orthorhombic YPt2Zn3 (space group Immm, #71)
functional: DFT (r2SCAN)
L*: 79
CIELAB a*: 6
b* coordinate in CIELAB colour space: 4
chroma (C*ab): 7

orthorhombic Hf4O (space group Fdd2, #43)
functional: DFT (r2SCAN)
imaginary part of the interband dielectric function at 3 eV: 15
imaginary part of the interband dielectric function at 5 eV: 7.1

monoclinic BiBrCl4 (space group C2/c, #15)
functional: r2SCAN+rVV10
Bi 6s orbital occupancy per atom: 2.0
occupied Bi 6s band centre relative to the VBM: -9.12 eV
Bi 6p orbital occupancy per atom: 1.8
Br 4p orbital occupancy per atom: 4.9
occupied Br 4p band centre relative to the VBM: -1.91 eV
Cl 3p orbital occupancy per atom: 5.3

trigonal RaCaFe4O8 (space group P-31m, #162)
functional: r2SCAN+U
magnetic moment: 0.00 μB/atom

hexagonal Y3PdAg2In3 (space group P-62m, #189)
functional: DFT (r2SCAN)
G: 39.9 GPa
Young's modulus E: 103 GPa
lateral contraction ratio ν: 0.29
ρ_calc: 7.59 g cm⁻³
B: 83.7 GPa
universal anisotropy index A^U: 0.79

tetragonal V5W4Mn (space group P4/mmm, #123)
functional: DFT (r2SCAN)
V 3d orbital occupancy per atom: 3.9
EF-referenced center of mass of the occupied V 3d partial DOS: -1.66 eV
W 5d orbital occupancy per atom: 5.1
EF-referenced center of mass of the occupied W 5d partial DOS: -2.22 eV
Mn 3d orbital occupancy per atom: 5.8
EF-referenced center of mass of the occupied Mn 3d partial DOS: -2.26 eV

orthorhombic BaPd2Ge (space group Pmmn, #59)
functional: DFT (r2SCAN)
Ba 5p orbital occupancy per atom: 6.0
EF-referenced center of mass of the occupied Ba 5p partial DOS: -14.12 eV
Pd 4d orbital occupancy per atom: 9.4
EF-referenced center of mass of the occupied Pd 4d partial DOS: -3.32 eV
Ge 4s orbital occupancy per atom: 1.5
EF-referenced center of mass of the occupied Ge 4s partial DOS: -8.99 eV

rhombohedral ordered Ga0.5Al0.5P (space group R3m, #160)
functional: DFT (r2SCAN)
G: 54.4 GPa
Young's modulus E: 136 GPa
lateral contraction ratio ν: 0.25
ρ_calc: 3.22 g cm⁻³
B: 89.0 GPa
universal anisotropy index A^U: 0.46